DFT results

AgAuAl2O4 in P-6m2, hexagonal by ωB97X → theoretical smallest direct gap 6.912 eV
In3Al3P2As4 in P3m1, trigonal by HSE → energy of formation -0.47 eV/atom
RbCuF6 in R-3 by B1WC → theoretical band gap 2.49 eV
NpIn3 in Pm-3m, cubic by DFT-LDA → net moment 0.00 μB/atom
MgCd2ZnS4 in P-42m, tetragonal by HSE → theoretical band gap 2.85 eV
Fr2AsOF5 in I4mm, tetragonal, uniaxial [110] strain of -2.4%, laterally clamped by HSE → theoretical smallest direct gap 5.286 eV
C2N2Te3 in Pnma by r²SCAN (remark: doubtful) → hole mass (harmonic mean over directions) 0.829 m_e
Mg4SnSe5 in R-3m by r²SCAN → energy of formation -1.22 eV/atom
Co7Si in Fm-3m, cubic by GGA-PBEsol → density of states within about 0.2 eV of the Fermi level 1.280 states/eV per atom, spin polarisation near the Fermi level -56.00 %, largest spin moment on one atom 1.553 μB
Ga4SnSb2Te in Fmm2, orthorhombic, ordered, space group I-42m by PET-MAD-S 1.6 (machine-learned potential) → volume 29.5 Å³/atom
LaBi in Fm-3m, cubic by vdW-DF2 → density of states within about 0.4 eV of the Fermi level 0.167 states/eV per atom
MgMoN2 in P63/mmc, hexagonal, [11-20]–[0001] shear strain: +4.5% by GGA-PBEsol → onset of strong absorption (10 per μm) 2.131 eV, reflectance at 589 nm 39.97 %, refractive index at 589 nm 4.397, extinction coefficient at 589 nm 0.413, refractive index at 193 nm 2.483, extinction coefficient at 193 nm 2.062